Calculated properties

Compound, Case, Method, Remark, Result
"Ti-doped m-HfO2 (P21/c), 6.25 cat% Ti", "polar-phase (001) in-plane lattice, ε∥ = +1%, this phase in its lowest-energy epitaxial orientation, single quasirandom Hf30Ti2O64 supercell", r2SCAN+rVV10, -, mean BEC of Ti 5.03 e; mean BEC of Hf 5.16 e; mean BEC of O -2.57 e
monoclinic (P21/c) Hf0.5Zr0.5O2 with Ti on 6.25% of the cation sites, "clamped to the polar phase's (111) plane at 0% biaxial strain, in its own lowest orientation, one quasi-random Hf15Zr15Ti2O64 cell", r2SCAN+rVV10, the monoclinic phase is strongly distorted, mean BEC of Ti 5.26 e; mean BEC of Hf 5.26 e; mean BEC of Zr 5.34 e; mean BEC of O -2.65 e
tetragonal (P42/nmc) ZrO2 doped with 6.25 at.% Ti (cation basis), "polar-phase (111) in-plane lattice, ε∥ = +2%, this phase in its lowest-energy epitaxial orientation, single quasirandom Zr30Ti2O64 supercell", r2SCAN+rVV10, "the tetragonal cell is distorted, and is tetragonal only on average", mean BEC of Ti 5.23 e; mean BEC of Zr 5.41 e; mean BEC of O -2.70 e